Calculated properties

We ran r2SCAN+rVV10, harmonic on ordered OsTe0.75Se1.25 [No. 1] and found that its lowest phonon among the waves that double the cell (negative if imaginary) by r2SCAN is 71 cm⁻¹, its highest phonon at Γ without the LO shift by r2SCAN is 251 cm⁻¹, its lowest optical phonon at Γ (negative if imaginary) by r2SCAN is 110 cm⁻¹, its mean phonon frequency by r2SCAN is 183 cm⁻¹, its zero-point energy by r2SCAN is 34.0 meV per atom and its ratio of the lowest phonon gap's upper edge to its lower (1 if there is no gap) by r2SCAN is 1.